Calculated properties

zinc-blende copper(I) chloride (#216) by PET-MAD-S 1.6+D3(BJ) (machine-learned potential) => ΔE relative to I41/amd -17.67 meV atom⁻¹
magnesium scandium sulfide thiospinel, starting from the Fd-3m phase by r²SCAN => ΔE relative to I41/amd 0.07 meV atom⁻¹
hcp rubidium (#194) by LDA (remark: doubtful: it includes the strain energy of another functional's geometry) => ΔE relative to I41/amd -54.58 meV atom⁻¹
In2S3 (indium sulfide) (#44) by LDA => ΔE relative to I41/amd 62.50 meV atom⁻¹
H2O (Cmc21) by LAK (remark: doubtful: it includes the strain energy of another functional's geometry) => ΔE relative to I41/amd 3.83 meV atom⁻¹